Calculated properties

Q: What does transition-state theory on rev-vdW-DF2//r2SCAN+rVV10 give for the reaction Si-H* + SiHCl3 → Si-SiHCl2* + HCl on Si(110) at 1 ML H coverage (one H on every top-layer Si) (1.25 nm² supercell, gas pressure 10 Pa) (remark: this method missed its lab check on sticking probabilities; with estimated vibrations)?
A: The common logarithm of the forward reaction rate coefficient (per second, from the adsorbed state) at 250 °C is -10.8.